DFT results

compound; space group; case; theory; remark; result; expt.
Rh5NiIn6; P2/m; (001) surface plane, 20.5-Å-thick slab; HSE06; -; DOS near E_F (about ±0.2 eV) 0.318 states/eV per atom; -
YTaN2; R-3m; -; HISS; -; DOS near E_F (about ±0.4 eV) 0.264 states/eV per atom; -
MgB2F8; C2/m; -; HSE06+D3(BJ); -; "calculated largest energy gap near the Fermi level 10.79 eV; calculated energy gap between occupied and unoccupied states 10.79 eV"; -
BaMgBiH; P4/nmm; (100) surface plane, 7.1-Å-thick slab; EV93; -; electron affinity 2.4 eV; -
CrTi2ZrN4; P4/mmm; neutral vacancy on the Zr sublattice, 32-atom simulation cell, with respect to the elemental phases; PBEsol; -; defect formation energy 4.5 eV; -
2H delafossite AgAlO2; -; (10-10) surface plane, 12.5-Å-thick slab; SG4; -; ionization energy 5.1 eV; -
Ti2VGe6; C222; (001) surface, 6.7 Å film; PBEsol; -; E_surf 1.7 J/m^2; -
CrFe2Rh3; Cmmm; (010) surface, 16.8 Å film; PBEsol; doubtful; E_surf 2.8 J/m^2; -
BaMgS2; -; (001)-oriented film, ≈9-Å-thick layer with the outermost Ba substituted by Sr, indices in the ordered crystal's lattice basis; r2SCAN; -; ionization energy 4.9 eV; -
ordered SrAuP0.5As0.5; P-6m2; -; PBEsol; -; "G_VRH 39.58 GPa; Young's modulus (Voigt–Reuss–Hill average) 99.46 GPa; elastic tensor component C11 161.4 GPa; elastic tensor component C12 65.78 GPa; elastic tensor component C13 30.02 GPa; elastic tensor component C33 84.36 GPa"; -
TaAs; I4_1md; -; HSE06; -; calculated energy gap between occupied and unoccupied states 0.017 eV; -
Tl2HgSnTe4; I-42m; (100) surface, 12.6 Å film; HSE06; -; electron affinity 4.4 eV; -
Nb4O5; P4_2/nmc; (001) surface plane, 7.2-Å-thick slab; HSE06; -; calculated E_gap 0.0 eV; -
ZrCuSn; P-6m2; -; PBEsol; -; "elastic tensor component C33 167.3 GPa; elastic tensor component C44 76.89 GPa; polycrystalline Poisson's ratio ν (Hill average) 0.267; longitudinal acoustic velocity (polycrystalline average) 5.048 km/s; transverse acoustic velocity v_T in polycrystalline form 2.846 km/s; Debye temperature from elastic constants 357.4 K"; -
Ca2Rh; I4/mcm; -; PET-OMat-S (machine-learned potential); -; "elastic tensor component C44 12.28 GPa; polycrystalline Poisson's ratio ν (Hill average) 0.305; longitudinal acoustic velocity (polycrystalline average) 4.209 km/s; transverse acoustic velocity v_T in polycrystalline form 2.230 km/s; Debye temperature from elastic constants 250.1 K"; -
Li3CeBi2; C2/m; -; HISS; -; calculated E_gap 0.3 eV; -
TlHgAsS3; Cmce; Hg-site Ag, on 1 of 4 sublattice sites; SevenNet-0 (machine-learned potential); -; substitution energy E_sub 0.1 eV; -
ordered Mg0.5Zn0.5SiP2; I-4; P-site Se, on 1 of 16 sublattice sites; MACE-MPA-0 (machine-learned potential); -; substitution energy E_sub 0.0 eV; -
rutile SnO2; -; (101) surface plane, 8.0-Å-thick slab; HSE06; -; calculated lowest direct band-gap energy E_dir 2.280 eV; bulk SnO2 (P42/mnm): band gap = 3.5 eV (approximate)
ordered Hf1.5Zr1.5Co2Si3; Amm2; -; r2SCAN; -; "lattice parameter a 12.80 Å; b 3.815 Å; unit cell dimension c 9.958 Å"; -
V4C2PS; P-6m2; C-site B, on 1 of 8 sublattice sites; HSE06; -; substitution energy E_sub -0.1 eV; -
Hf3VS8; P2/m; -; HSE06+D3(BJ); -; "DOS near E_F (about ±0.4 eV) 0.024 states/eV per atom; degree of spin polarisation around E_F 58.10 %; highest spin magnetic moment among all atomic sites 1.096 μB"; -
BaRhPd2Ga4; R-3m; (11-20) surface plane, 10.6-Å-thick slab; GAM; doubtful: it includes the strain energy of another functional's geometry; E_surf 0.8 J/m^2; -
Rh2NiInB; P4/mmm; neutral In on the Rh site, 30-atom simulation cell, with respect to the elemental phases; PBEsol; -; defect formation energy 3.0 eV; -
FeIr8; I4/mmm; -; PBEsol; -; "transverse acoustic velocity v_T in polycrystalline form 3.256 km/s; Debye temperature from elastic constants 448.7 K"; -
K2NaScF6; -; (100)-oriented film, slab thickness of about 12 Å; r2SCAN; -; ionization energy 7.1 eV; -
RuIr2Cu2Al4; I-4m2; -; PBEsol; -; "elastic tensor component C33 200.5 GPa; elastic tensor component C44 17.98 GPa; polycrystalline Poisson's ratio ν (Hill average) 0.424; longitudinal acoustic velocity (polycrystalline average) 4.634 km/s; transverse acoustic velocity v_T in polycrystalline form 1.684 km/s; Debye temperature from elastic constants 227.8 K"; -
Pd7BiAs2; Fmmm; neutral vacancy on the Pd sublattice (10-fold site), 30-atom supercell; PBEsol; -; DOS near E_F (about ±0.4 eV) 0.475 states/eV per atom; -
HfSn2S2Se4; -; atomically thin sheet; optB88-vdW; -; ionization energy 6.1 eV; -
PtTe; R-3m; -; rev-vdW-DF2; -; DOS near E_F (about ±0.4 eV) 0.459 states/eV per atom; -
enargite Cu3AsS4; -; Cu-site Sb (site 1 of 2), on 1 of 12 sublattice sites; HSE06; -; substitution energy E_sub 1.9 eV; -
RuPdP; F-43m; Pd-site Au, on 1 of 8 sublattice sites; WC; -; DOS near E_F (about ±0.4 eV) 0.419 states/eV per atom; -